GGA-PBEsol run on MgFeAu (Amm2, No. 38), at 5 GPa finished: net magnetic moment μ = 0.85 Bohr magnetons per atom
GGA-PBEsol run on InGaTe2 (I4/mcm), +3.6% biaxial strain in the (001) plane, other dimensions held finished: strain energy per atom = 12.71 meV/atom, average in-plane stress (tensile positive) = 1.857 GPa
vdW-DF-cx run on Ba2OBr2 (Ibam) finished: min. optical phonon freq. at Γ (imag. as negative) = 58.49 cm-1
GGA-PBEsol run on GaAlBN3 (P3m1, No. 156), at 5 GPa finished: electron effective mass m* = 0.40 m₀